DFT results

Formula  Symmetry  Method  Density [g/cm³]  Energy above competing phases [meV/atom]  Cohesive energy [eV/atom]
BTeO3F  R3  r2SCAN+rVV10  4.35  49  4.98